## W2OsN (space group P63/mmc)
r²SCAN results
net magnetization: 0.00 μ_B/atom

## tetragonal LaB3N (space group #139), neutral point defect V(N)
r²SCAN results
net magnetic moment of the vacancy supercell relative to the pristine supercell: 0.00 μ_B

## monoclinic V2F9 (space group #14)
r2SCAN+rVV10 results
maximum local magnetic moment: 0.73 μ_B
magnetic polarization J: 0.00 T
energy by which FM order is favored over the best competing order: -4 meV per magnetic atom

## monoclinic K3BiO(001) surface (space group #11)
r2SCAN+rVV10 results
γ_surf: 0.25 J/m^2

## tetragonal Ta2NbBi(001) surface (space group #129)
r²SCAN results
γ_surf: 0.11 J/m^2

## tetragonal GaZr2TaO8 (space group #82)
HSE results
theoretical smallest valence-to-conduction band separation at the same k-point: 5.28 eV

## monoclinic Ba4(CN2)2N (space group #12)
r2SCAN+rVV10 results
E_form: -0.74 eV atom⁻¹

## monoclinic Li2Ga2W3TeO16 (space group #3)
r²SCAN results
net magnetization: 0.00 μ_B/atom

## fluorite-type MgF2
TDDFT on the F centre (PBE0, in an embedded cluster) results
band-averaged optical absorption energy of the F centre calculated with TD-DFT: 4.37 eV
F-centre excitation energy (lowest band component, TD-DFT): 4.37 eV
F-center band splitting (TDDFT): 0.00 eV

## monoclinic Y5W2O12 (space group #12)
r2SCAN+U results
remark: the magnetic order is undecided
net magnetization: 0.05 μ_B/atom

## hexagonal Zr6PtSb2 (space group #189)
r²SCAN results
net magnetization: 0.00 μ_B/atom

## GaAl3Te6 (space group P21)
r2SCAN+rVV10 results
volume per atom: 33.2 Å³/atom